Calculations on Ru on one Si site 5.4 Å below the Si-terminated C49-TiSi2(021) surface (a shortest, c intermediate, b longest axis) with rev-vdW-DF2 (remark: this method missed its lab check on pure metals; the real surface would probably be partly covered by its own adatoms) yield a reaction energy ΔE for host + Ru(s) → Ru-substituted host + Si(s) of 1.26 eV.

With rev-vdW-DF2, we obtain for Sc substituting for one Si atom in the outermost layer of the Mo/Si-terminated tetragonal MoSi2(110) surface (remark: this method missed its lab check on pure metals) a reaction energy ΔE for host + Sc(s) → Sc-substituted host + Si(s) of -0.46 eV and a seg. energy (ref. like site at depth 4.5 Å, negative favors this site) of -1.52 eV.